Calculated properties

Task: estimate the r2SCAN with HSE06 band edges result for the PdPb$_2$/H-terminated diamond(100) metal-semiconductor junction (remark: this method failed its lab check).
Answer: n-type SBH 4.87 eV and p-type SBH 0.43 eV